Computed values

r2SCAN on HSE06 geometries gives Nb on Zr's site next to a vacancy of O in monoclinic ZrO2 (P21/c) (charge -2, spin 1/2, on the O site with 4 Zr at a mean 2.21 Å, about C1 symmetry, nucleus: Zr with 6 O at 2.11 to 2.24 Å, 3.12 Å from the atom with the most spin) (remark: hardly checked against measurements for such a metal; the isotropic part is numerically unsure by about 3 MHz; the isotropic part lacks core polarization; in a test radical the isotropic part was over 25% off the all-electron value) an isotropic ⁹¹Zr hyperfine coupling a of -11.3 MHz.